DFT results

monoclinic ZrO2 (P21/c), Ca on Zr's site next to interstitial H, charge 0, spin 1/2, about C1 symmetry, nucleus: Zr with 7 O at 2.07 to 2.23 Å, 3.56 Å from the atom with the most spin, mean of 2 alike | DD-PBE0 on HSE06 geometries (remark: this charge is never the stable one; the isotropic part is numerically unsure by about 3 MHz; the isotropic part lacks core polarization) | ⁹¹Zr isotropic hyperfine coupling constant: 4.01 MHz
2H-WS2 (P63/mmc), Ta on W's site next to interstitial H, 2H polytype, at the measured lattice, charge 0, atom: W with 1 H at 1.83 Å and 6 S at 2.39 to 2.44 Å, 1.8 Å from the defect | HSE06 ΔSCF on r2SCAN geometries (remark: such values missed their lab check, which had only other elements) | W 4f core-level shift (CLS) referenced to the ideal bulk crystal: 0.37 eV
non-crystalline InGaZnO4 formed by cooling at 3 kelvin per picosecond, O atom (neighbours In at 2.03 Å (which has 5 O), In at 2.13 Å (5 O), In at 2.20 Å (6 O); 2.76 Å from the defect) at an O vacancy (charge +2; the missing O was bonded to 1 In and 1 Ga; nearest metals In at 2.3 Å, Zn at 2.9 Å, Ga at 3.1 Å, In at 3.2 Å and In at 3.3 Å) | r2SCAN with half a core hole (remark: such values missed their lab check; a learned potential made the glass; includes a lasting rearrangement of the glass) | shift in the O K-edge absorption threshold with respect to the same atom without the defect: -1.26 eV | shift in the center of gravity of the O K-edge absorption relative to the same atom without the defect: -0.23 eV
all-amorphous SiO2-on-InGaZnO4 stack, O atom (bonded to 1 H at 0.97 Å and 2 In at 2.09 to 2.17 Å; bonded to the added H; 0.9 Å into the amorphous InGaZnO4 from the interface) at a Ga vacancy with added 3 H (charge 0; 3.0 Å into the amorphous InGaZnO4 from the interface) in a stack | r2SCAN ΔSCF on HSE06 geometries (remark: atoms' shifts narrowly missed their lab check; one small model of the interface; includes a wider rearrangement of the stack; an unsure alignment; atoms move off their sites) | O 1s CLS vs. the same atom with the defect absent: 1.37 eV